orthorhombic ordered Ta$_{1.5}$Nb$_{0.5}$O$_5$ in Amm2, +1.5% uniaxial strain along [100], other dimensions held
functional: HSE
computed minimum vertical band gap: 4.140 eV